Formula & Symmetry & Functional & Largest sphere-integrated spin magnetisation [μB] & Mean spin-splitting energy over the uppermost 1 eV of the occupied bands [eV] & Splitting between spin-up and spin-down bands averaged over the bottom 1 eV of empty states [eV] & Energy change from the most favourable altermagnetic order to the most favourable competing order [meV per magnetic atom] \\
\hline
Gd$_{2}$RuOsP$_{2}$O$_{2}$ & P-4m2 & r²SCAN & 6.85 & 0.003 & 0.009 & 0.7 \\